Compound, Functional, Result
zirconium replacing one host atom in the outermost plane of the ruthenium (10-10) surface, rev-vdW-DF2, height h of Zr above the top atoms of the bare surface 0.36 Å; Zr displacement from the ideal lattice site 0.36 Å; closest zirconium–ruthenium contact distance 2.74 Å; net charge on zirconium (Bader partitioning) 1.31 e; maximum host-atom displacement 0.09 Å
Zr in place of one Rh atom 4.0 Å below the Rh(110) surface, rev-vdW-DF2, height h of Zr above the top atoms of the bare surface -3.85 Å; Zr displacement from the ideal lattice site 0.10 Å; closest zirconium–rhodium contact distance 2.69 Å; net charge on zirconium (Bader partitioning) 1.58 e; maximum host-atom displacement 0.12 Å